Task: estimate the HISS result for VTi3C3 (Cmcm).
Answer: V/N 10.9 Å^3/atom

Task: estimate the r2SCAN result for Sn2InNi9 (P-6m2).
Answer: magnetization M 0.33 μ_B/atom

Q: What does LDA give for C11H8BrN3O (P-1)?
A: The calculated electronic band gap is 2.12 eV.

Task: estimate the r2SCAN result for V2ZrC2 (Immm).
Answer: near-Fermi-level density of states (DOS, window half-width ≈ 0.2 eV) 0.365 states/eV per atom